Simulation summary

Calculations on the O32 Pb7 Sr1 Ti12 (0 0 1) surface [Cm] with r²SCAN+rVV10 yield an E$_{surf}$ of 0.30 J/m2. With r2SCAN, we obtain for the Al2 Ir3 Ti1 (0001) surface [P$\bar{3}$m1] an E$_{surf}$ of 1.85 J/m2. Calculations on the B4 Ce1 Ni1 (1 1 1) surface [I4/mmm] (treated as non-magnetic) with r²SCAN+rVV10 yield an E$_{surf}$ of 2.20 J/m2. With r2SCAN, we obtain for the (10-14) surface of Sc2SbS [R-3m] an E$_{surf}$ of 0.50 J/m2. Calculations on the (131) surface of W3B [Cmcm] with r2SCAN yield an E$_{surf}$ of 3.34 J/m2. Calculations on the Ac1 Ga1 O3 (2 1 0) surface [Pm$\bar{3}$m] with r2SCAN yield an E$_{surf}$ of 1.37 J/m2. With r²SCAN+rVV10, we obtain for the (141) surface of Al2Te2Se [Imm2] (remark: may be polar) an E$_{surf}$ of 0.55 J/m2. With r2SCAN, we obtain for the La1 Ni2 Si1 (1 7 0) surface [Cmcm] (treated as non-magnetic) an E$_{surf}$ of 1.34 J/m2. Calculations on the (321) surface of Mo2Si [I4/mcm] with r2SCAN yield an E$_{surf}$ of 2.68 J/m2. With r²SCAN+U, we obtain for the Ba8 Ca8 F56 Mo7 Se1 (1 0 $\bar{1}$) surface [P1] an E$_{surf}$ of 0.50 J/m2. With r2SCAN, we obtain for the Cd1 In2 N4 Sn1 (1 1 0) surface [I$\bar{4}$2m] an E$_{surf}$ of 1.52 J/m2. Calculations on the ordered In$_{0.2}$Al$_{0.8}$Sb (1 0 0) surface [Imm2] with r2SCAN yield an E$_{surf}$ of 0.60 J/m2. With r2SCAN, we obtain for the Nb1 Pd1 Ti2 (1 0 3) surface [P4/mmm] an E$_{surf}$ of 2.09 J/m2. Calculations on the (112) surface of Cu5S4 [I-42m] with RPBE yield an E$_{surf}$ of 0.23 J/m2. With r2SCAN, we obtain for the (10-12) surface of Pd2HfGa [P63/mmc] an E$_{surf}$ of 1.69 J/m2. Calculations on the PbSb2O6-type CaSb$_2$O$_6$ (11$\bar{2}$2) surface [P$\bar{3}$1m] with r2SCAN yield an E$_{surf}$ of 1.17 J/m2. Calculations on the Fe1 Sb1 Te1 (1 1 $\bar{1}$) surface [P2$_1$/c] with r2SCAN yield an E$_{surf}$ of 0.73 J/m2. Calculations on the Al8 Ir2 V1 (1 0 0) surface [Immm] with r2SCAN yield an E$_{surf}$ of 1.87 J/m2. With r²SCAN+rVV10, we obtain for the Al2 Mg1 Se4 (0001) surface [R$\bar{3}$m] an E$_{surf}$ of 0.12 J/m2. Calculations on the N3 Sc2 Zr2 (0 0 1) surface [C2/m] with r2SCAN yield an E$_{surf}$ of 2.08 J/m2. With r2SCAN, we obtain for the Ca3 Cu8 Sn4 (11$\bar{2}$0) surface [P6$_3$mc] an E$_{surf}$ of 1.02 J/m2. Calculations on the (001) surface of NaAu4Cd2 [I4/mmm] with r2SCAN yield an E$_{surf}$ of 0.86 J/m2. Calculations on the C$_6$H$_{12}$O (0 0 1) surface [Pc] with r²SCAN+rVV10 yield an E$_{surf}$ of 0.17 J/m2. With r2SCAN, we obtain for the Pa1 Ru3 Sc3 (0 0 1) surface [I4mm] an E$_{surf}$ of 0.81 J/m2.